First-principles data

ZnTe, P_i center by r²SCAN+rVV10 → nearest-neighbor P-Zn distance (charge state +1) 2.23 Å, nearest-neighbor P-Zn distance (charge state 0) 2.28 Å, nearest-neighbor P-Zn distance (charge state -1) 2.24 Å